We ran MACE-MPA-0 (machine-learned potential) on a Pb-for-Bi substitution in Ba₂BiTaO₆ (space group R3̄) (1 out of 4) and found that its substitution energy is 0.43 eV. When a Rb-for-Cs substitution in Cs₂MoF₆ (space group P3̄m1) (1 out of 6) is calculated with r2SCAN (remark: doubtful: the cells may differ in a second way, such as a distortion that only some of them made, so their differences needn't come from the stated change), the substitution energy is 0.04 eV.